Simulation summary

PtSc7B24O48 (P1)
functional: r2SCAN
density: 2.83 g/cc
energy relative to competing phases: 60 meV/atom
cohesive energy: 6.73 eV atom⁻¹

InNaK₂P₂ (Ibam)
functional: r2SCAN
electronic contribution to the dielectric constant from r2SCAN: 5.85

IrFe₈ (R3̄)
functional: r2SCAN
density: 9.72 g/cc
energy relative to competing phases: 1 meV/atom
cohesive energy: 5.02 eV atom⁻¹
DOS at EF: 0.64 per eV per atom

Ga₂Co₅Fe (I4/mmm)
functional: r2SCAN+rVV10
rigidity modulus: 95 GPa
Young modulus: 243 GPa